Calculated properties

Calculations on the step along [011] on the (100) surface of cubic Rh (space group Fm-3m) (vicinal model: unreconstructed (5 -1 1), single-height steps, terrace width = 6.7 Å) with GGA-PBEsol yield a lowering of the step energy by relaxation (per period) of 52 meV, a number of missing neighbours per period (within 3.20 Å, beyond the terraces') of 1, a step period of 2.67 Å and a step height of 1.89 Å.